Q: What does rev-vdW-DF2 give for the neutral Ba self-interstitial (Ba_i) in CuBa4NaC2O10 (I-42m) (36-atom cell, from the pure elements) (remark: doubtful: it includes the strain energy of another functional's geometry)?
A: The energy of formation is 1.99 eV.

Q: What does AM05 give for a neutral O interstitial in Ni2CuAl3 (P21/m) (24-atom cell, from the pure elements) (remark: doubtful: it includes the strain energy of another functional's geometry)?
A: The energy of formation is -0.76 eV.

Q: What does DFT-r2SCAN give for neutral antisite Ta on the Co sublattice (TaCo) (next to 2 Co, 2 Ir, 6 Ru and 2 Ta) in TaRu3IrCo3 intermetallic (P-4m2) (32-atom cell, from the pure elements)?
A: The energy of formation is -0.61 eV.

Q: What does PET-OMAD-S (machine-learned potential) give for a neutral missing Sn atom (VSn) (13-fold site) in AgSn5 intermetallic (Fmmm) (24-atom cell, Ag-rich)?
A: The energy of formation is 0.67 eV.

Q: What does DFT-PBEsol give for neutral antisite As on the Ga sublattice (AsGa) (site 2 of 3) in indium gallium aluminum arsenide In3Ga3AlAs7 (P1) (28-atom cell, from the pure elements)?
A: The energy of formation is 1.89 eV.

Task: estimate the DFT-r2SCAN result for a neutral missing In atom (VIn) (site 4 of 4) in In4P3As (P3m1) (32-atom cell, from the pure elements).
Answer: energy of formation 4.49 eV

Q: What does DFT-PBEsol give for the neutral Ni self-interstitial (Ni_i) in Sc2NiAl8 intermetallic (P4/mmm) (44-atom cell, from the pure elements)?
A: The energy of formation is -0.46 eV.

Q: What does DFT-PBEsol give for a neutral Bi-on-Ge antisite in Y4GeBi2Te (P2/m) (32-atom cell, from the pure elements)?
A: The energy of formation is -0.22 eV.

Task: estimate the DFT (LDA) result for neutral antisite Al on the Ga sublattice (AlGa) (site 1 of 4) in indium gallium aluminum arsenide In2Ga4AlAs7 (R3m) (56-atom cell, from the pure elements) (remark: doubtful: it includes the strain energy of another functional's geometry).
Answer: energy of formation -0.33 eV

Task: estimate the HSE06+D3(BJ) result for a neutral Ga interstitial in In2Ga2S3Se3 (Cm) (30-atom cell, from the pure elements) (remark: doubtful: it includes the strain energy of another functional's geometry).
Answer: energy of formation -0.01 eV

Q: What does PET-OMat-S (machine-learned potential) give for the neutral Sr self-interstitial (Sr_i) in strontium aluminum niobium oxide SrAlNbO5 (C2/c) (32-atom cell, from the pure elements)?
A: The energy of formation is 0.73 eV.

Task: estimate the r2SCAN+D3(BJ)-ATM result for a neutral missing Al atom (VAl) (next to 6 Al, 3 Cu and 3 Pt) in Pt2Cu3Al2 intermetallic (R3m) (28-atom cell, from the pure elements) (remark: doubtful: it includes the strain energy of another functional's geometry).
Answer: energy of formation 1.55 eV